Simulation summary

Formula, Symmetry, Case, Method, Remark, Result
nitrided SiO2 on Si(001), -, "Si atom (bonded to 1 H at 1.52 Å, 1 O at 1.65 Å and 2 Si at 2.33 to 2.34 Å; bonded to the added H; 1.3 Å into the Si from the interface) at a regular Si-Si bond with added H and OH (charge 0; 1.0 Å into the Si from the interface) in a stack", r²SCAN ΔSCF on HSE06 geometries, atoms' shifts narrowly missed their lab check; one small model of the interface; the frozen core made Si's shifts 12% too large in test molecules, Si 2p core-level shift relative to the same atom in the defect-free structure 0.13 eV
amorphous In-Ga-Zn-O (In:Ga:Zn = 3:2:1), -, "O atom (bonded to 2 In and 1 Ga; 3.13 Å from the defect) at an O vacancy (charge 0; the missing O was bonded to 2 In and 1 Ga; nearest metals In at 1.5 Å, In at 1.8 Å, Ga at 2.2 Å, In at 3.6 Å and Ga at 3.7 Å)", DFT (r2SCAN), such values missed their lab check; a learned potential made the glass; the structure isn't a minimum in HSE06, ¹⁷O quadrupolar coupling constant C_Q 5.41 MHz; electric field gradient asymmetry parameter 0.16
clean Ir(111), -, "band of the scissor of CH2 bonded to C and Ir (one mode per cell) at the reacting site after the step ZnEt2 → ZnEt* + Et*, 1.0 nm² cell", r²SCAN+rVV10, noisy force constants; the product may have lower forms, contrib. of named motion to band 74 %
the reaction H2* → 2 H* on Al/Sc-terminated Al3Sc(111) precovered with 6.0 I per nm², -, 1.16 nm² cell, r²SCAN+rVV10//rev-vdW-DF2, the same calculation in rev-vdW-DF2 missed its lab check on clean surfaces' barriers, "intrinsic activation energy of the surface step, from the adsorbed reactant 0.33 eV; activation barrier for the back reaction starting from separately adsorbed products 1.05 eV; transition-state energy referenced to the vapour-phase reactant 0.29 eV"
amorphous HfO2 surface at a coverage of 6.7 OH per nm², -, "C atom (bonded to 2 H and O, and to O of the surface) of intact adsorbed HCHO, coverage 0.84 per nm²", HSE06 ΔSCF on r²SCAN+rVV10 geometries, "its lab check passed, but had no case like this; one small patch, and a learned potential made the glass; at best metastable, as a reacted form is lower; a bond of the surface opens", BE(C 1s) relative to E_vac of the surface prior to adsorption (single-line experimental calibration) 293.21 eV
hydrogen-passivated Ge(100)-2×1 surface with a single H on every dimer atom, -, "O atom (in HO3; bonded to 2 O) of reacted O3 (turned into HO3 (with H from the slab, on Ge)), coverage 0.78 per nm²", r²SCAN ΔSCF on r²SCAN+rVV10 geometries, not checked against measurements; other products may be lower, initial-state part of the O 1s shift (relative to O bonded to 2 O in gaseous O3) -5.21 eV
4H-SiC, P63mc, "B on Si's site next to C on Si's site, 4H polytype, charge +1, on the Si site with 4 C at 1.88 to 1.89 Å, atom: B with 3 C at 1.63 Å, part of the defect", PBEsol ΔSCF on r²SCAN geometries, "such values missed their lab check, which had only other elements", B 1s core-level shift with respect to B_Si in the -1 charge state 1.01 eV
Co/Si-terminated CoSi2(110) with one Co atom 3.8 Å below the surface replaced by Ta, -, -, BEEF-vdW on rescaled rev-vdW-DF2 geometries, "the same calculation in rev-vdW-DF2 missed its lab check on pure metals; metastable, as the impurity lies lower away from the site", substitution energy of Ta for Co relative to solid Ta and ferromagnetic bulk Co 2.24 eV
magnesium aluminium oxide spinel, Fd-3m, ruthenium interstitial defect, DFT (r2SCAN), the spin is unsure; a lower state may be missing, number of unpaired electrons per defect of charge +5 3; number of unpaired electrons per defect of charge +3 1; number of unpaired electrons per defect of charge +2 0.0; number of unpaired electrons per defect of charge +1 1; number of unpaired electrons per defect of charge -1 1; number of unpaired electrons per defect of charge -2 0.0
"aqueous conversion of [Cu(HO2)(H2O2)(O2)(H2O)] (square planar, triplet, ligand bound by 2 O and 1 OH, protonated at O ×2 and coordinated O) to [Cu(HO2)(H2O2)(O2)(H2O)] (square pyramidal, singlet, ligand bound by 3 O and 1 OH, protonated at O ×2 and coordinated O)", -, "ligand, in any protonation state: peroxide", PBE0-D3(BJ)/SMD//B3LYP-D4 with no outer waters, "not checked against measurements; a ligand is largely a radical, so the oxidation state is only formal", standard Gibbs free energy change at 25 °C 44.6 kJ mol⁻¹
hafnium zirconate (HfZrO4), Pc, "complex of substitutional tantalum on the hafnium site and a hydrogen interstitial defect, net spin 0 μB at charge -2 and 1 μB at charge -3", DD-r²SCAN + one-dimensional multiphonon theory with HSE06 coupling, "from an extrapolated curve; such values missed their lab check badly, and real capture can be far faster", electron capture cross section by direct multiphonon emission at 300 K for the defect in charge state -2 1.8e-18 cm²
reaction Ti(CH3)2Cp2* + H* → Ti(CH3)Cp2* + CH4* on Si-terminated C49-TiSi2(021) (axes a < c < b), -, -, harmonic transition-state theory on rev-vdW-DF2, "this method missed its lab check on barriers; the saddle is only one stage's, and another may be higher; the barrier may be far too high, as the path may not begin at the reactant's lowest pose; DFT didn't follow the whole path", "log10 of the forward rate constant in s⁻¹ at 200 °C, per site at unit coverages -0.7; log10 of the forward rate constant in s⁻¹ at 300 °C, per site at unit coverages 1.9; log10 of the forward rate constant in s⁻¹ at 400 °C, per site at unit coverages 3.8; base-10 logarithm of the per-site reverse rate constant in s⁻¹ at 300 °C and unit coverages -1.5"
Al(CH3)3 adsorbed on Ru(0001) precovered with 9.8 O per nm², -, 1.02 nm² cell, rev-vdW-DF2, an adsorbed state may be short-lived, shortest Al–Ru bond length between adsorbate and surface 2.56 angstrom; shortest C–Ru bond length between adsorbate and surface 2.30 angstrom; longest Al-C bond length in the adsorbate 2.13 angstrom
C-type yttrium sesquioxide, -, "complex of substitutional calcium on the yttrium site and substitutional hafnium on the yttrium site, charge -1, spin 1/2, on the Y site with 6 O at a mean 2.28 Å and the Y site with 6 O at a mean 2.28 Å, about C1 symmetry, nucleus: Y with 6 O at 2.24 to 2.38 Å, 3.8 Å from the atom with the most spin", DD-PBE0 on HSE06 geometries, "hardly checked against measurements for such a metal; the orbital term is left out, and may be large; the isotropic part lacks core polarization", ⁸⁹Y isotropic hyperfine coupling constant -29.3 MHz; ⁸⁹Y uniaxial hyperfine constant (A∥ − a_iso)/2 -3.17 MHz
"(0001) surface of β-Si3N4 bearing 6.0 NH2 and 6.0 NH per nm², with 4.0 NH2 per nm² replaced by F", -, "one impact of a neutral 50 eV Ar atom, incident along the normal, aimed at a point 0.1 Å from the highest Si atom, on a line that passes 0.54 Å from H 0.8 Å above the top and 0.95 Å from N at the top, slab at 0 K, depths below the host's highest atom, negative above it", r²SCAN molecular dynamics, "one trajectory, not a mean", potential energy gained by the system at time 166.9 fs 20.09 eV; potential energy gained by the system at time 328.8 fs 13.62 eV
*MoO2Br2 → *MoO2Br + *Br on Mo(321) predosed with aluminum to 5.4 atoms nm⁻², -, 1.11 nm² cell, optB88-vdW//rev-vdW-DF2, the same calculation in rev-vdW-DF2 missed its lab check on clean surfaces' barriers; the clean surface's value is doubtful, "transition-state destabilization relative to the clean surface, both energies referenced to the gas (positive = less stable) 1.13 eV"
Mo at the Σ9 (221)[1-10] symmetric tilt boundary in face-centred cubic Rh, -, "substituting for Rh, 2.31 solute atoms per nm²", r²SCAN + Landauer transport, this method missed its lab check on pure metals' clean boundaries; may not be converged, "impurity-induced excess boundary resistance (resistance × area) 0.099 fΩ m²; resistance-area product 0.503 fΩ m²; 1 − T̄ (T̄ = mean electron transmission probability) 53.1 %; area-normalised Landauer conductance, G/A 1.057 ×10¹⁵ S/m²"
wurtzite aluminium nitride, P6_3mc, "complex of substitutional oxygen on the nitrogen site and substitutional titanium on the aluminum site, charge +1, spin 1/2, about Cs symmetry, nucleus: Al with 4 N at 1.87 to 1.91 Å, 2.98 Å from the atom with the most spin, mean of 2 alike", hybrid DFT (HSE06), the isotropic part lacks core polarization, ²⁷Al Fermi contact coupling A_iso 2.78 MHz; ²⁷Al dipolar hyperfine coupling b (A_∥ = a_iso + 2b) 0.70 MHz
non-crystalline Ga2O3, -, "O atom (bonded to 3 Ga; 2.92 Å from the defect) at interstitial H (charge +1; as a hydroxyl; nearest metals Ga at 2.4 Å, Ga at 2.5 Å, Ga at 3.0 Å, Ga at 3.1 Å and Ga at 3.2 Å)", DFT (r2SCAN), "not checked against measurements; a learned potential made the glass; without the cell's charged background, about 0.2 eV higher per unit of positive charge; with the core hole its sign may differ", "initial-state oxygen 1s core-electron binding energy minus its mean value in the film without defects -0.15 eV; O 1s binding energy shift without final-state effects, relative to the same atom in the absence of the defect 0.40 eV"
"a single In adatom on Si(100)-(2×1), with one H on each dimer atom", -, -, transition-state theory on r²SCAN+rVV10, this method missed its lab check on barriers; may depend on the cell and k-mesh, site-to-site jump frequency per path along the second-easiest direction at 25 °C 1.3e+06 s⁻¹; site-to-site jump frequency per path along the second-easiest direction at 100 °C 1.8e+07 s⁻¹; site-to-site jump frequency per path along the second-easiest direction at 250 °C 3.8e+08 s⁻¹; site-to-site jump frequency per path along the second-easiest direction at 400 °C 2e+09 s⁻¹
amorphous In-Zn-O with In:Zn = 1:5, -, "O atom (bonded to 4 Zn; 3.41 Å from the defect) at an O vacancy holding one H (charge +1; as H on metal; the missing O was bonded to 2 In and 2 Zn; nearest metals Zn at 2.0 Å, Zn at 2.0 Å, In at 2.2 Å, In at 2.9 Å and Zn at 3.2 Å)", LAK on r²SCAN geometries, such values missed their lab check; a learned potential made the glass, ¹⁷O quadrupolar coupling constant C_Q -2.69 MHz
alpha-quartz SiO2, P3221, "C on Si's site next to Ge on Si's site, net spin 1 μB at charge +1 and 0 μB at charge 0", hybrid DFT (HSE06), from an extrapolated curve; such values missed their lab check, "relaxation energy in charge state +1, from the equilibrium geometry of charge state 0 2.11 eV"
amorphous In-Zn-O with In:Zn = 1:2, -, "O atom (bonded to 4 Zn at 1.93 to 2.17 Å), defect-free, quenched sample 3", DFT (r2SCAN), such values missed their lab check; a learned potential made the glass, ¹⁷O quadrupolar coupling constant C_Q -2.60 MHz; electric field gradient asymmetry parameter 0.55
disilicon dinitride oxide (Si2N2O), -, "Si recoil, sinoite structure, axes c < b < a, bonded to 3 N and 1 O, 200-atom cell at 0 K, kicked about 3° off the line of one of its bonds, away from that neighbour, 68° from pointing at a bonded neighbour, 81° from the c axis, on a line that passes 1.6 Å from the N atom 0.7 Å ahead, one trajectory after a recoil of 42.8 eV", PBEsol on r²SCAN geometries, not checked against measurements, maximum potential energy along the trajectory relative to the perfect crystal 32.68 eV
AlH(CH3)/Al-terminated Al3Ti(110) with an F precoverage of 15.0 nm⁻², -, 1.4 nm² cell, RPBE//rev-vdW-DF2, the same calculation in rev-vdW-DF2 missed its lab check on clean surfaces; the surface itself rearranges; the layer has a lower arrangement that the search missed; may include a further rebuilding of the surface; it binds differently on the clean surface, coverage-induced change in adsorption energy from the clean surface (positive if weaker) -0.16 eV
"elementary step SiHCl3(ads) → SiHCl2(ads) + Cl(ads) on CsCl-structured RuSi(110) terminated by both Ru and Si, at CO precoverage of 6.2 nm⁻²", -, 0.97 nm² cell, r²SCAN+rVV10//rev-vdW-DF2, the same calculation in rev-vdW-DF2 missed its lab check on clean surfaces' barriers; the surface itself rearranges; DFT didn't follow the whole path, activation barrier for the back reaction starting from separately adsorbed products 1.96 eV
H-covered InN(0001)-2×2 with N adatoms, -, "reaction NH2(g) + H* → NH3(g) (abstraction by a radical) at a surface N adatom, 1.30 nm² cell", RPBE//r²SCAN+rVV10, r2SCAN+rVV10 missed its lab check on barriers, relative energy of the transition state (zero = separated reactants) -0.43 eV; ΔE‡_rev (adsorbed products) 0.04 eV
initial TS of Si–Si bond oxidation in Si(SiH3)F2–SiH3 (silicon cluster model) by HO2⁻ in aqueous solution, -, "2 further explicit waters, etchant at 1 mol/L, multistep oxidation; at this point: Si-O forms", ωB97M-V/SMD//B3LYP-D4, -, Wiberg bond index (WBI) for the Si-Si bond to the departing group 0.90; IAO net charge q(Si) of the central atom 1.18 e; IAO atomic charge on the departing Si atom 0.30 e; WBI of the forming Si–O bond 0.13
Cl adatom (on S face) on free-standing Janus 2H-MoSSe monolayer, -, -, r²SCAN+rVV10, not checked against measurements, formation energy of the neutral defect relative to gas-phase Cl2 0.42 eV
low-k organosilicate glass (SiCOH) with a 1:3 CH3:Si ratio (Si30C10O55H30 supercell), -, "reaction Si-O + H2S → Si-SH + H-O of one molecule with one Si-O bond, at one 1.63 Å bond picked for a low transition state, with the attacked Si bonded to 4 O, and the leaving O to 2 Si at an angle of 126° to the bond", r²SCAN on r²SCAN+rVV10 geometries, not checked against measurements; the glass is a bond-switching model, energy of the molecular precursor state relative to the gas-phase molecule plus the empty glass -0.21 eV
the reaction 5 Ti(N(CH3)2)4(g) + 6 Si2Cl6(g) → Ti5Si3(s) + 9 SiCl4(g) + 20 CH3NCH2(g) + 10 H2(g), -, -, RPBE//rev-vdW-DF2, "this method missed its lab check, putting depositions too far uphill", "ZPE-uncorrected reaction energy (electronic energies only) 21.01 eV; Δ_rG at 200 °C, p_i = 1 bar for every gas -0.87 eV; Δ_rG at 300 °C, p_i = 1 bar for every gas -4.68 eV; Δ_rG at 400 °C, p_i = 1 bar for every gas -8.50 eV"
reaction TiF4(PH3)(g) + e⁻ → TiF3(PH3)⁺(g) + F⁻(g) + e⁻, -, -, CCSD(T)//ωB97X-D3(BJ), not checked against measurements; some of this molecule's thresholds have a large triples correction, reaction threshold energy from thermochemistry at 0 K 9.52 eV